Computed values

With DFT-PBEsol, we obtain for Ag1 Co1 Cu1 Pt1 (Pmm2) (using the CoNiAgCu cell parameters) a net magnetic moment μ of 0.38 μB per atom.